According to HSE, a neutral S vacancy in BaMgS2O8 in R-3 (48-atom cell, from the pure elements) (remark: doubtful: it includes the strain energy of another functional's geometry) has a defect formation energy of 14.75 eV.
According to GGA-PBEsol, monoclinic Zn2VO4 in C2/m, no. 12 has a lattice constant a of 10.77 Å, a lattice constant b of 3.028 Å, a lattice constant c of 5.080 Å, a density of 5.221 g/cm³, a mean distance to the nearest neighbour of 1.886 Å and a β of the conventional cell of 109.4 °. In experiments on Zn2VO4 (Fd-3m), the density is 5200 kg/m³.
At the r²SCAN level, trigonal KAgReBr6 in P312, no. 149 (remark: doubtful) shows a hole mass (harmonic mean over directions) of 2.224 m_e.
At the r2SCAN+D3(BJ) level, the Ga_Al× defect in trigonal GaAlSeS in P-3m1, no. 164 (32-atom cell, from the pure elements) shows a defect formation energy of 0.26 eV.
According to GGA-PBEsol, a (0001)-oriented surface of rhombohedral magnesium zirconate (MgZrO3) in R-3, no. 148 (9.4 Å film) has a surface energy of 1.23 J/m2.
At the HSE level, the (010) surface of Cu2Ni3Sn2 in Cm (9.7 Å film) shows a density of states within about 0.2 eV of the Fermi level of 0.388 states/eV per atom.
According to GGA-PBEsol, Sc3CuO6 in P-1 (remark: doubtful) has a hole mass (harmonic mean over directions) of 1.207 m_e.
At the rev-vdW-DF2 level, a sheet of HfTaS2Se2 in Cm (1 layer) (remark: doubtful: it includes the strain energy of another functional's geometry) shows an energy of formation of -1.21 eV/atom.
According to vdW-DF-cx, a film with its surfaces parallel to the (101) planes of Sc3PdGa2 (about 9 Å thick ({310} on the underlying cubic axes), with Pb for the outermost Ga) has a work function of 3.13 eV.
According to LDA, the (101) surface of IrRh2Al3 in P4/mmm (11.3 Å film) (remark: doubtful: it includes the strain energy of another functional's geometry) has a surface energy of 2.75 J/m2.
At the r²SCAN level, a hexagonal ZrZn3(0001) slab in P63/mmc, no. 194 (4.3 Å film) (remark: doubtful) shows a density of states within about 0.2 eV of the Fermi level of 0.743 states/eV per atom.
According to GGA-PBEsol, a film with its surfaces parallel to the (100) planes of Ba2MgF6 (about 8 Å thick (on the ordered crystal's own axes)) has an electron affinity of 1.26 eV.
At the PET-OMAD-S (machine-learned potential) level, rhombohedral Mg4HfZr3Cu3AgIn4 in R3m, no. 160 shows an energy of formation of -0.12 eV/atom.
According to CAM-B3LYP, triclinic AlGaNb2O8 in P-1, no. 2 has a calculated band gap of 7.96 eV.
According to HSE, orthorhombic MgPt4NiPd3 in Fmm2, no. 42 (remark: doubtful) has an energy of formation of -0.38 eV/atom.
According to optB88-vdW, the V_Pt× defect (site 1 of 3) in trigonal SnPt3SSe7 in P3m1, no. 156 (36-atom cell, from the pure elements) (remark: doubtful: it includes the strain energy of another functional's geometry) has a defect formation energy of 3.10 eV.